DFT results

Crystal, Space group, Case, Theory, Electron affinity [eV]
LiCdBO3, P-1, "(110) surface, 13.1 Å film", HSEsol, 2.29